Computed values

1. α-quartz SiO2 (P3221), Hf on Si's site, charge 0, atom: O with 2 Si at 1.62 to 1.63 Å, 3.4 Å from the defect: r2SCAN Bader charge of O (ground state) -1.62 e, change in the Bader charge of O (from the perfect crystal) 0.00 e
2. α-Al2O3, complex formed by a germanium-for-aluminum substitution and the oxygen self-interstitial, charge -3, atom: O with 4 Al at 1.88 to 1.92 Å and 4 O at 2.12 to 2.44 Å, part of the defect: r2SCAN Bader charge of O (ground state) -1.66 e, change in the Bader charge of O (from the perfect crystal) 0.02 e
3. clean (001) face of HfO2 in the monoclinic phase, surface O atom (bonded to 4 Hf; 2.6 Å below the surface's top heavy atom; one of 4 alike): r2SCAN on r2SCAN+rVV10 geometries (remark: the surface is metastable, as it has a lower form) Bader charge of O (ground state) -1.33 e, Bader charge of O (with the core hole, counting its charge) -0.81 e
4. ZnGaInO4 (P2/m), complex formed by an aluminum-for-gallium substitution and an oxygen vacancy, Ga and Zn ordered in rows, charge +2, on the O site with 1 Ga at 1.94 Å and 3 In at 2.21 to 2.23 Å, atom: O with 1 Al at 1.73 Å and 2 Zn at 1.99 Å, 1.7 Å from the defect: r2SCAN Bader charge of O (ground state) -1.47 e, change in the Bader charge of O (from the perfect crystal) -0.17 e